Simulation summary

When a-Hf₀.₆₆Zr₀.₂₂Al₀.₁₂O₁.₉₄ is calculated with r2SCAN (remark: a learned potential made the glass), the static dielectric constant is 20.0.

We ran r2SCAN+rVV10 on a-Ta₀.₆₆Al₀.₁₆Zn₀.₁₂Zr₀.₀₆O₂.₁₃ (remark: a learned potential made the glass) and found that its density is 6.866 g/cm³, its Young's modulus is 102 GPa, its mean coordination of the cations is 5.41, its mean bond length is 1.962 Å and its formation energy is -2.97 eV/atom.

We ran r2SCAN with HSE06's shift on a-Ti₀.₈₁Nb₀.₁₉O₂.₀₉₅ (remark: a learned potential made the glass) and found that its calculated Tauc gap is 4.03 eV and its refractive index at 633 nm is 2.406.

When a-Ge₁₆Sb₂₂Te₆₂ is calculated with r2SCAN with HSE06's shift (remark: a learned potential made the glass; this method failed a lab check: Tauc gap, between like materials), the calculated Tauc gap is 0.517 eV.

We ran r2SCAN on a-Nb₀.₇₉Ti₀.₂₁O₂.₃₉₅ (remark: a learned potential made the glass) and found that its static dielectric constant is 26.1.

We ran r2SCAN+rVV10 on a-Si₀.₅₂Y₀.₂₈B₀.₂OxNy (N/(N+O) = 0.48) (remark: a learned potential made the glass) and found that its density is 3.468 g/cm³, its Young's modulus is 116 GPa, its mean coordination of the cations is 4.42, its mean bond length is 1.929 Å and its formation energy is -2.21 eV/atom.

We ran r2SCAN+rVV10 on amorphous Al64Zr29Si7 oxynitride with 28% N (remark: a learned potential made the glass) and found that its density is 3.851 g/cm³, its Young's modulus is 156 GPa, its mean coordination of the cations is 4.76, its mean bond length is 1.933 Å and its formation energy is -2.73 eV/atom.

We ran r2SCAN with HSE06's shift on a-As₂₈Sb₅Se₃₀Te₃₇ (remark: a learned potential made the glass; this method failed a lab check: Tauc gap, between like materials) and found that its calculated Tauc gap is 0.917 eV.

When a-Si₀.₆₅Ca₀.₂₆Zr₀.₀₉OxNy (N/(N+O) = 0.44) is calculated with r2SCAN+rVV10 (remark: a learned potential made the glass), the density is 3.096 g/cm³, the Young's modulus is 126 GPa, the mean coordination of the cations is 4.76, the mean bond length is 2.002 Å and the formation energy is -2.29 eV/atom.

We ran r2SCAN on amorphous Nb49Ge23La16Ti12 oxide (remark: a learned potential made the glass) and found that its static dielectric constant is 18.9.

When a-As₁₂Ge₈Se₈₀ is calculated with r2SCAN+rVV10 (remark: a learned potential made the glass), the density is 4.266 g/cm³, the Young's modulus is 13.6 GPa, the mean coordination is 2.28, the mean bond length is 2.388 Å and the formation energy is -0.0168 eV/atom.

When a-Sb₁₇Se₈₃ is calculated with a learned potential, the density is 4.635 g/cm³ and the number density is 32.37 atoms/nm³.

When a-La₀.₆₄Al₀.₂₄Hf₀.₀₆Zr₀.₀₆O₁.₅₆ is calculated with r2SCAN (remark: a learned potential made the glass), the static dielectric constant is 22.0.

We ran r2SCAN on a-Zr₀.₆₁Hf₀.₃₉OxNy (N/(N+O) = 0.5) (remark: a learned potential made the glass) and found that its static dielectric constant is 27.1.

When a-Al₀.₅₅Sr₀.₂₁Si₀.₁₅La₀.₀₉O₁.₄₇ is calculated with r2SCAN (remark: a learned potential made the glass), the formation energy is -3.219 eV/atom.

When a-Ge₁₆Se₇₂Sn₁₂ is calculated with r2SCAN with HSE06's shift (remark: a learned potential made the glass), the refractive index at 1550 nm is 2.536.